gaseous CrO2(OH)2 (name: dihydroxodioxochromium) was studied in ωB97M-V//ωB97X-D3(BJ), where its Cr 3d contribution to the orbital occupied by the extra electron at the optimized anion geometry equals 65 %, its O 2p contribution to the orbital occupied by the extra electron at the optimized anion geometry equals 26 %, its proportion of the additional electron's orbital in the relaxed negative ion not described by the free atoms' occupied shells equals 5 % and its root-mean-square orbital radius r_rms of the excess electron (relaxed anion) equals 1.2 Å.

Within ωB97M-V//ωB97X-D3(BJ), gaseous CrBr4 (name: chromium tetrabromide) is found to have a Cr 3d contribution to the orbital occupied by the extra electron at the optimized anion geometry of 49 %, a Br 4p contribution to the orbital occupied by the extra electron at the optimized anion geometry of 47 % and a root-mean-square orbital radius r_rms of the excess electron (relaxed anion) of 1.9 Å.